Task: estimate the r2SCAN+SOC result for Sn2Pt2S7Te (#8) (+3.6% shear strain between [001] and [010]).
Answer: calculated VBM–CBM gap 0.68 eV

Task: estimate the r²SCAN result for ScZrRhCu (#216) (at 6 GPa).
Answer: calculated VBM–CBM gap 0.00 eV

Q: What does AM05 give for V2B3 (Cmcm) (+3% uniaxial strain along [100])?
A: The calculated VBM–CBM gap is 0.00 eV.

Task: estimate the HSE result for CsTl2I3 (#164) (on the lattice of CsK2I3).
Answer: calculated VBM–CBM gap 3.44 eV

Task: estimate the HSE result for Ra3SrO4 (#65).
Answer: calculated VBM–CBM gap 3.11 eV

Task: estimate the rev-vdW-DF2 result for Ti2IrSi5 (#21) (on the lattice of Ti2IrAl5).
Answer: calculated VBM–CBM gap 0.00 eV

Q: What does HSE give for PtPd2Tl (#12)?
A: The calculated VBM–CBM gap is 0.00 eV.

Q: What does HISS give for CaV2PdO8 (#147)?
A: The calculated VBM–CBM gap is 4.21 eV.

Q: What does HSE give for Sr2SnO2Se2 (#12)?
A: The calculated VBM–CBM gap is 2.73 eV.

Q: What does HSE give for Ta2W2Al (#139)?
A: The calculated VBM–CBM gap is 0.00 eV.

Task: estimate the HSE result for MoHgInF6 (P312) (on the lattice of MoZnInF6).
Answer: calculated VBM–CBM gap 1.74 eV

Task: estimate the PBEsol+DMFT result for Hf2TiTe6 (#148).
Answer: calculated VBM–CBM gap 0.00 eV

Q: What does GGA-PBEsol give for YCu4In (#216)?
A: The calculated VBM–CBM gap is 0.00 eV.

Q: What does RS-DDH give for cristobalite-type boron arsenate (#82) (+1.2% biaxial strain in the (110) plane)?
A: The calculated VBM–CBM gap is 8.21 eV.

Task: estimate the BEEF-vdW result for ZrMoS3Te (#156).
Answer: calculated VBM–CBM gap 0.00 eV

Task: estimate the BEEF-vdW result for Ba2Zn3 (#166) (on the lattice of Ba2Au3).
Answer: calculated VBM–CBM gap 0.00 eV

Task: estimate the rVV10 result for iodine bromide (#14) (at 1 GPa).
Answer: calculated VBM–CBM gap 1.05 eV

Q: What does HSEsol+SOC give for Ca2Au2PSb (#156) (at 2 GPa)?
A: The calculated VBM–CBM gap is 0.00 eV.

Q: What does r2SCANh give for GaAl3N3P (#38) (-1.5% uniaxial strain along [010])?
A: The calculated VBM–CBM gap is 0.55 eV.

Task: estimate the GGA-PBEsol result for SrCaPt2Mg (#44).
Answer: calculated VBM–CBM gap 0.00 eV

Task: estimate the PBEsol+DMFT result for NbAsS (#71).
Answer: calculated VBM–CBM gap 0.00 eV

Q: What does r2SCAN+SOC give for YV2Ga2 (#139) (at 20 GPa)?
A: The calculated VBM–CBM gap is 0.00 eV.

Q: What does HISS give for MgGaAlSeSTe2 (P1) (+1.5% biaxial strain in the (010) plane, other dimensions held)?
A: The calculated VBM–CBM gap is 2.92 eV.

Task: estimate the r²SCAN result for TaPt8 (#139) (+1.6% uniaxial strain along [100]).
Answer: calculated VBM–CBM gap 0.00 eV

Task: estimate the HSE result for Y2Pt2Zn (Immm).
Answer: calculated VBM–CBM gap 0.00 eV

Q: What does HSE give for In7P2As3Sb2 (#160)?
A: The calculated VBM–CBM gap is 0.00 eV.

Task: estimate the HSE result for CsSiS3 (#2) (-0.75% uniaxial strain along [100]).
Answer: calculated VBM–CBM gap 3.34 eV

Task: estimate the B1WC result for Zn3InAlS6 (#160).
Answer: calculated VBM–CBM gap 0.79 eV

Q: What does HSE give for Cd2Ge2AsP2Sb (#5)?
A: The calculated VBM–CBM gap is 0.84 eV.

As measured, HfS2 (C6) has a band gap of 1.96 eV (indirect).
Q: What does TASK give for hafnium disulphide (#227)?
A: The calculated VBM–CBM gap is 1.52 eV.

Task: estimate the HSE result for Cs4Mg2SnSi (Amm2).
Answer: calculated VBM–CBM gap 0.65 eV

Task: estimate the PBE0 result for InAl3P2SbAs (#8).
Answer: calculated VBM–CBM gap 1.83 eV